Computed values

r²SCAN run on (100)-oriented ordered ZnS0.2Te0.8 surface (space group Imm2, no. 44), film thickness 4.2 Å finished: calculated smallest direct gap = 2.911 eV
GGA-PBEsol run on Ca4Mg (space group I4/m, no. 87), Mg_Ca^{0}, 25 atoms per supercell finished: density of states within about 0.4 eV of the Fermi level = 1.128 states/eV per atom
HSE run on Ni3Ga7 (space group Im-3m) finished: density of states within about 0.4 eV of the Fermi level = 0.192 states/eV per atom
LDA run on La2InBi5 (space group Cmmm) finished: density of states within about 0.4 eV of the Fermi level = 0.556 states/eV per atom
GGA-PBEsol run on (001)-oriented Mg5In2Sn2 surface (space group C2/m, no. 12), film thickness 6.2 Å finished: work function = 3.87 eV
PET-OMAD-S (machine-learned potential) run on RuPt5 (space group P4/mmm, no. 123) finished: volume = 14.7 Å³ per atom
r²SCAN run on ordered Si0.5Ge0.3Sn0.2 (space group Cm, no. 8), Si_Sn^{0} (next to 2 Ge and 2 Si), 30-atom supercell, referenced to the pure elements finished: formation energy = -0.16 eV
HSE run on LaCuO3 (space group Ama2, no. 40), Nd_La, on 1 of 6 sublattice sites finished: calculated gap between filled and empty levels = 1.892 eV, net spin moment of the cell = 3 μB, largest spin moment on one atom = 2.867 μB
optB88-vdW run on (110)-oriented ordered PbS0.5Se0.5 surface (space group I41/amd, no. 141), film thickness 8.5 Å (remark: doubtful: it includes the strain energy of another functional's geometry) finished: surface energy = 0.50 J/m²
r2SCAN+rVV10 run on (110)-oriented RhNi3Al4 surface (space group P4/mmm, no. 123), film thickness 8.2 Å finished: work function = 4.88 eV
HSE run on (100)-oriented Sr2Ti2AsSbOF2 surface (space group I4mm, no. 107), film thickness 4.0 Å (remark: doubtful: it includes the strain energy of another functional's geometry) finished: surface energy = 0.82 J/m²
r²SCAN run on CrRh2Ni5 (space group Pbam, no. 55), V_Ni^{0} (site 1 of 3), 32 atoms per supercell finished: mean outward shift of the defect site's first shell of neighbours = -0.026 Å, largest shift of a host atom = 0.107 Å